## Heusler Co2FeSi, Pd in dilute solid solution
DFT-r2SCAN results
remark: it replaces Si; with a chemical potential of -1.23 eV for the replaced atom
solution enthalpy referenced to the pure solute element: 0.55 eV

## C2DyFe (Amm2), Al in dilute solid solution
DFT-r2SCAN results
remark: it replaces Fe; with a chemical potential of 0.0 eV for the replaced atom
solution enthalpy referenced to the pure solute element: 0.47 eV

## ScCo3C (Pm-3m), dilute Al solute
DFT-r2SCAN results
remark: it replaces Sc; with a chemical potential of -0.83 eV for the replaced atom
solution enthalpy referenced to the pure solute element: -0.38 eV

## B2Rh5Sc2Zn (P4/mbm), dilute oxygen atom occupying a boron lattice site (OB)
DFT-r2SCAN results
remark: with a chemical potential of -1.27 eV for the replaced atom
solution enthalpy referenced to the pure solute element: -0.39 eV

## GeLiTb (P-62m), dilute boron atom occupying a germanium lattice site (BGe)
DFT-r2SCAN results
remark: with a chemical potential of -2.46 eV for the replaced atom
solution enthalpy referenced to the pure solute element: 0.46 eV

## monostrontium ruthenate (SrRuO3) (R-3c), Cu in dilute solid solution
DFT-r2SCAN results
remark: it replaces Ru; with a chemical potential of -1.2 eV for the replaced atom
solution enthalpy referenced to the pure solute element: -0.57 eV

## Ge6HfMn6 (P6/mmm), Zn in dilute solid solution
DFT-r2SCAN results
remark: it replaces Ge; with a chemical potential of 0.0 eV for the replaced atom
solution enthalpy referenced to the pure solute element: 0.49 eV

## ZrPtGe (Pnma), dilute Ag solute
DFT-r2SCAN results
remark: it replaces Pt; with a chemical potential of -1.44 eV for the replaced atom
solution enthalpy referenced to the pure solute element: 0.51 eV